Calculations on an ordered monolayer of the amine C4H11N (R-NH2 → RNH2*, R = butyl) on clean Ni(111) single-crystal surface (2-molecule cell, 5.5 molecules/nm²) with rev-vdW-DF2 (remark: this kind of calculation missed its lab check) yield a z$_{max}$(molecules) − z$_{max}$(uncoated surface), excluding H atoms of 6.8 Å.
With rev-vdW-DF2, we obtain for an ordered monolayer of the phosphonic acid C8H19O3P (R-PO(OH)2 → RPO3H* + H*, R = octyl, H* on a surface anion) on pristine (100) face of MgO (2-molecule cell, 3.25 molecules/nm²) (remark: this kind of calculation missed its lab check) a z$_{max}$(molecules) − z$_{max}$(uncoated surface), excluding H atoms of 9.4 Å.
Calculations on an ordered monolayer of the amine C18H39N (R-NH2 → RNH2*, R = octadecyl) on bare rutile GeO2(110) (4.2 molecules per nm², 3 per cell) with rev-vdW-DF2 (remark: this kind of calculation missed its lab check; sensitive to the slab's thickness; not every molecule is bonded to the surface) yield a z$_{max}$(molecules) − z$_{max}$(uncoated surface), excluding H atoms of 18.4 Å.
With rev-vdW-DF2, we obtain for an ordered monolayer of the phosphonic acid C12H27O3P (R-PO(OH)2 → RPO3H* + ½ H2, R = dodecyl) on clean Al(111) single-crystal surface (2-molecule cell, 4.15 molecules/nm²) (remark: this kind of calculation missed its lab check) a z$_{max}$(molecules) − z$_{max}$(uncoated surface), excluding H atoms of 14.9 Å.